First-principles data

r2SCAN gives tetragonal YCu2O4 in I41/a, no. 88 an Y 4d orbital occupancy per atom of 1.1, a VBM-referenced center of mass of the occupied Y 4d partial DOS of -3.85 eV, a Cu 3d orbital occupancy per atom of 9.1, a VBM-referenced center of mass of the occupied Cu 3d partial DOS of -3.18 eV, an O 2p orbital occupancy per atom of 5.0 and a VBM-referenced center of mass of the occupied O 2p partial DOS of -3.52 eV. r2SCAN gives hexagonal Ti6IrTe2 in P-62m, no. 189 a Ti 3d orbital occupancy per atom of 3.0, a barycentre of the filled part of the Ti 3d band referenced to the Fermi energy of -1.68 eV, an Ir 5d orbital occupancy per atom of 7.9, a barycentre of the filled part of the Ir 5d band referenced to the Fermi energy of -3.60 eV, a Te 5s orbital occupancy per atom of 1.6 and a barycentre of the filled part of the Te 5s band referenced to the Fermi energy of -13.36 eV.